Calculated properties

## ZnS [Cm]
HSE06 results
calculated widest gap near the Fermi level: 3.335 eV
calculated gap between filled and empty levels: 3.335 eV
experiment: ZnS (phase not stated): band gap 3.68 eV (300 K)

## (100) Mg₂BaGe₂ surface [I4/mmm, no. 139], 9.2 Å thick layer
LDA results
calculated band gap: 0.00 eV

## ordered NbSe₀.₂₅S₁.₇₅ [P3m1, no. 156]
rVV10 results
volume: 20.3 Å³ per atom

## chalcopyrite ZnGeAs₂
SOGGA11 results
elastic constant C44: 41.49 GPa
Poisson's ratio (Hill average): 0.308
longitudinal speed of sound in a polycrystal: 4.592 km/s
transverse speed of sound in a polycrystal: 2.420 km/s
elastic Debye temperature: 284.7 K
experiment: transverse speed of sound 2.73 km/s, Debye temperature 263 K (from elastic constants)